First-principles data

| crystal | space group | method | remark | formation energy referenced to the I4/mmm phases of SrGa4 and SrMg4 [meV/atom] |
|---|---|---|---|---|
| SrMg3Ga | Cmcm | DFT-PBEsol | doubtful: the cell and its end members may not have kept one structure | -57.44 |
| orthorhombic Ga7MgSr2 | C222 | DFT-r2SCAN | doubtful: the cell and its end members may not have kept one structure | -49.89 |